| crystal | system | method | remark | result |
|---|---|---|---|---|
| adsorbed OsO4 on hydroxylated alpha-Al2O3(0001), 15.3 bridging OH/nm² | coverage 0.73 × 10¹⁴ cm⁻², molecular state | r2SCAN+rVV10 | not checked against measurements | E_ads (negative for stable adsorption) -0.70 eV |
| NH3 adsorbed on bare anatase TiO2(101) | coverage 0.86 per nm², intact | RPA@PBEsol//r2SCAN+rVV10 | - | E_ads (negative for stable adsorption) -1.17 eV |
| RuO4 adsorbed on α-cristobalite SiO2(101) with 4.9 × 10¹⁴ single silanols per cm² | coverage 0.61 × 10¹⁴ cm⁻², molecular state | r2SCAN+rVV10 | this method missed its lab check | E_ads (negative for stable adsorption) -0.45 eV |
| CO adsorbed on chlorinated monoclinic HfO2(-111), with 2.3 terminal Cl and 6.9 bridging Cl per nm² | coverage 0.76 per nm², intact | ωB97M-V//r2SCAN+rVV10 | not checked against measurements | E_ads (negative for stable adsorption) -0.17 eV |
| PH3 on β-Si3N4(0001) with surface coverages of 6.0 OH/nm² and 6.0 NH/nm² | coverage 0.67 × 10¹⁴ cm⁻², molecular state | ωB97M-V//r2SCAN+rVV10 | not checked against measurements; the surface is metastable, as it has a lower form | E_ads (negative for stable adsorption) -0.35 eV |
| SiH3(NMe2) adsorbed on bare wurtzite ZnO(10-10) | coverage 0.75 per nm², intact | rev-vdW-DF2//r2SCAN+rVV10 | not checked against measurements; at best metastable, as a reacted form is lower in r2SCAN+rVV10 | E_ads (negative for stable adsorption) -1.26 eV |
| ZnI2/Mo(110) adsorption system | - | optB88-vdW//rev-vdW-DF2 | the same calculation in rev-vdW-DF2 missed its lab check; a bond is so stretched that an adsorbate may be little more than its pieces; some starts fell apart, so it may be short-lived | adsorption energy (negative values indicate binding) -3.67 eV; E_form (ref. Zn(s), HI(g), H2(g)) -5.04 eV |
| CO2(ads) on O-precovered Ru(0001) with an O areal density of 9.8 × 10^14 cm⁻² | periodic surface cell of 1.02 square nanometres | optB88-vdW//rev-vdW-DF2 | the same calculation in rev-vdW-DF2 missed its lab check on clean surfaces | adsorption energy (negative values indicate binding) -0.28 eV |
| adsorbed H on the (2×1)-reconstructed Si(100) surface with each dimer atom capped by one Cl | surface coverage 0.85 /nm² | HSE06-D3//r2SCAN+rVV10 | not checked against measurements; a bond of the surface opens | E_ads (negative for stable adsorption) -1.23 eV; adsorption energy E_ads, with ½ E(H2) as the adsorbate reference 1.04 eV |
| TiCl4(ads) on a-InGaZnO4, OH site density 6.9 /nm² | coverage 0.86 × 10¹⁴ cm⁻², molecular state | r2SCAN+rVV10 | not checked against measurements; one small patch, and a learned potential made the glass; the surface is metastable, as it has a lower form; a bond of the surface opens | E_ads (negative for stable adsorption) -2.35 eV |
| EtOH adsorbed on bare GaAs(110) | coverage 0.74 × 10¹⁴ cm⁻², molecular state | r2SCAN+rVV10 | this method missed its lab check | E_ads (negative for stable adsorption) -1.10 eV |
| SiMe3(NMe2) adsorbed on bare TiN(100) | coverage 0.86 × 10¹⁴ cm⁻², molecular state | vdW-DF2 | the same calculation in r2SCAN+rVV10 missed its lab check | E_ads (negative for stable adsorption) -0.77 eV |
| SiI3CH3/Cu(111) adsorption system | - | rev-vdW-DF2 | this method missed its lab check | adsorption energy (negative values indicate binding) -0.86 eV; formation energy relative to CH4(g), SiH4(g), HI(g) and H2(g) -2.81 eV |
| cyclo-[CH2CH2CH2CH2CH2] on Si-terminated NbSi2(10-12) | - | optB88-vdW//rev-vdW-DF2 | the same calculation in rev-vdW-DF2 missed its lab check | adsorption energy (negative values indicate binding) -0.53 eV; formation energy w.r.t. CH4(g) + H2(g) 2.95 eV |
| Mo(C6H6)2 on the bare tungsten (110) surface | coverage 0.88 × 10¹⁴ cm⁻², molecular state | r2SCAN+rVV10 | this method missed its lab check; partly dissociated, with a bond stretched by over 18% | E_ads (negative for stable adsorption) -3.88 eV |